First-principles data

Formula, Space group, Method, Enthalpy of formation [eV/atom], measured
orthorhombic Sn2RhLa, No. 63, DFT (r2SCAN), -0.84, -
tetragonal SrTeI, No. 129, DFT (r2SCAN), -1.60, -
Ba3CoNb2O9, P-3m1, r2SCAN+U, -3.06, -
Li2HfO3, C2/c, DFT (r2SCAN), -3.01, "formation enthalpy = -1774 kJ/mol (monoclinic, 298 K)"
tetragonal AlYYbO4, No. 107, DFT (r2SCAN), -3.46, -
Cs2CuVTe4, Fddd, DFT (PBE), -0.64, -
rhombohedral manganese(II) selenite (MnSeO3), No. 148, r2SCAN+U, -1.42, "MnSeO3 (amorphous): formation enthalpy = -165.9 kcal/mol (298 K, solution calorimetry)"
BaNiF4, Cmc21, DFT (r2SCAN), -3.24, -